Crystal; Symmetry; System; Functional; CBM depth below vacuum [eV]
Ga3PAs2; Imm2; (010) surface, 12.0 Å film; LDA; 4.11